DFT results

With r²SCAN+rVV10, we obtain for CsRb2BP2 (C2/c) a quadrupole coupling size (Rb) of 10.4 MHz, a highest NQR line (Rb) of 5.25 MHz, a field gradient Vzz (B) of -2.90 ×10²¹ V/m², a field gradient's asymmetry (B) of 0.02, a quadrupole coupling size (B) of 2.84 MHz and a highest NQR line (B) of 1.42 MHz.
With r2SCAN, we obtain for Y8BSe4S3 (R-3m) a quadrupole coupling size (S) of 1.16 MHz and a highest NQR line (S) of 0.584 MHz.
With r2SCAN, we obtain for EuCuOSe (#129) a quadrupole coupling size (O) of 0.114 MHz, a highest NQR line (O) of 0.034 MHz, a field gradient Vzz (Se) of -6.19 ×10²¹ V/m² and a field gradient's asymmetry (Se) of 0.00.
With r2SCAN, we obtain for LuAlO3 (#74) a quadrupole coupling size (Al) of 2.20 MHz and a highest NQR line (Al) of 0.609 MHz.